When the band of the bend of OH bonded to Si (mixed with the Si-O stretch of OH bonded to Si; one mode per cell) at the reacting site after the step O-HfBr3* + H2S → O-HfBr2(SH)* + HBr (earlier: HfBr4 binds at O-H and loses Br as HBr) on α-cristobalite SiO₂(101) surface with 4.9 single silanol groups per nm² (cell covering 1.6 square nanometres) is calculated with DFT (PBEsol) (remark: not checked against measurements; the product may have lower forms; rough, from few k-points), the in-plane infrared intensity Ix + Iy per cell is 130 km/mol.
When the band of the twist of CH2 bonded to two C (the higher in wavenumber of 2 such; one mode per cell) at the reacting site after the step Ru(chd)(CO)3 → Ru(chd)(CO)2* + CO (chd = 1,3-cyclohexadiene) on β-Si3N4(0001) with 6.0 NH2 and 6.0 NH per nm² (1.5 nm² cell) is calculated with rev-vdW-DF2 (remark: not checked against measurements; the product may have lower forms), the absolute IR intensity A per cell (E-field perpendicular to the surface) is 0.0 km/mol.